DFT results

We ran a learned potential on a-SiO₂-Al₂O₃-La₂O₃ (15.6 mol% Al₂O₃ and 9.4 mol% La₂O₃, balance SiO₂) and found that its dens. is 2.974 g cm⁻³, its total atomic number density is 68.47 atoms/nm³ and its average cation coordination number is 4.49.